Computed values

We ran r²SCAN on NbN in Fm-3m (in biaxial tension in (110), equal strains in the plane, free along its normal) (remark: in r2SCAN the structure is unstable, or nearly so, even before it's strained) and found that its out-of-plane strain at 0.8% biaxial strain is -0.8 %, its out-of-plane strain at 2% biaxial strain is -1.8 %, its out-of-plane strain at 4% biaxial strain is -3.4 %, its out-of-plane strain at 6% biaxial strain is -5.2 %, its out-of-plane strain at 7% biaxial strain is -6.1 % and its out-of-plane strain at 7.5% biaxial strain is -6.7 %. When CoAl in Pm-3m (in shear on (110) along [001], other stresses relaxed) is calculated with r²SCAN (remark: run without spin, though a magnetic state lies lower at the highest stress), the strain normal to the shear plane at 1.4% shear strain is 0.0 %, the strain normal to the shear plane at 3.5% shear strain is 0.2 %, the strain normal to the shear plane at 7% shear strain is 0.7 %, the strain normal to the shear plane at 10.5% shear strain is 1.4 %, the strain normal to the shear plane at 14% shear strain is 2.4 % and the strain normal to the shear plane at 17.5% shear strain is 3.5 %.